{"formula": "MnRhPdPt", "sg": "Pmmm", "xc": "DFT (r2SCAN)", "field gradient's asymmetry (Mn)": 0.04}
{"formula": "amorphous Al85La15 oxide", "xc": "r²SCAN+U with HSE06's shift", "remark": "a learned potential made the glass", "theoretical Tauc gap [eV]": 5.858, "refractive index at 633 nm": 1.743}